DFT results

Crystal & Space group & Case & Functional & Deformation potential constant E$_1$ for electrons [eV] \\
\hline
rhombohedral AsGaGeTe & R3m & temperature: 300, bands: hse06, carriers: electrons, doping: 19 & strained cells' levels (r²SCAN, without spin-orbit coupling) & 3.3 \\